Computed values

Compound  Space group  System  Functional  Remark  Result
zincblende AlP  F4̄3m  Nb on the Al site (NbAl), atoms exchanged with reservoirs of the pure elements  r2SCAN with HSE06 band edges  not checked against measurements  formation energy with Fermi level in mid gap 2.04 eV; most stable charge with Fermi level in mid gap 0.00 e
MgZnSe2  P-4m2  interstitial B, an ordered alloy, with the pure elements as reservoirs  rev-vdW-DF2 with HSE06 band edges  a lower state may be missing; not checked against measurements  formation energy with Fermi level in mid gap 3.37 eV; most stable charge with Fermi level in mid gap 1 e
wurtzite InN  -  Li interstitial (Liᵢ), atoms exchanged with reservoirs of the pure elements  rev-vdW-DF2 with HSE06 band edges  an unsure finite-size correction; a lower state may be missing; not checked against measurements  formation energy with Fermi level in mid gap -1.29 eV; most stable charge with Fermi level in mid gap 1 e
Al₂SbAs  P4̄m2  Sn on the Sb site (SnSb), ordered alloy, chemical potentials referenced to the elemental phases  HSE06  not checked against measurements  formation energy with Fermi level in mid gap 1.50 eV; most stable charge with Fermi level in mid gap -1 e; formation energy with Fermi level at valence band top (charge 0) 1.65 eV; formation energy with Fermi level at valence band top (charge -1) 2.17 eV